First-principles data

Crystal & Symmetry & Case & Theory & Remark & Midgap formation energy [eV] \\
\hline
orthorhombic Ag1 Al1 Se1 Te1 & I2$_{1}$2$_{1}$2$_{1}$ & Te on the Se site, at the allowed chemical potentials that minimize its formation energy & r2SCAN+rVV10 with HSE06 band edges & - & -0.05 \\
beta-dicalcium silicate & - & substitutional As on the Si site, at the allowed chemical potentials that minimize its formation energy & r2SCAN with HSE06 band edges & - & 0.82 \\
tetragonal As4 Cd2 Si1 Sn1 & I-4 & vacancy on the Si sublattice, at the allowed chemical potentials that minimize its formation energy & r2SCAN+rVV10 with HSE06 band edges & - & 1.34 \\
Sb2O3 & Pccn & Al on Sb's site, in the growth that favours it most & r2SCAN with HSE06 band edges & further charges may be stable & 1.52 \\
delafossite AgScO$_{2}$ & R-3m & substitutional Sr on the Ag site, host decomposition products as atomic reservoirs & r2SCAN with HSE06 band edges & further charges may be stable & 2.27 \\
orthorhombic S2 Sc2 Te1 & Immm & Te on the S site, at the allowed chemical potentials that minimize its formation energy & r2SCAN+rVV10 with HSE06 band edges & - & 0.40 \\
MgBeO2 & Pna21 & F on O's site, site 4a at 0.11 0.15 0.43, in the growth that favours it most & r2SCAN with HSE06 band edges & further charges may be stable & -0.75 \\
orthorhombic ordered InAs$_{0.75}$P$_{0.25}$ & Pmm2 & As self-interstitial, at the allowed chemical potentials that minimize its formation energy & r2SCAN+rVV10 with HSE06 band edges & further charges may be stable & 2.75 \\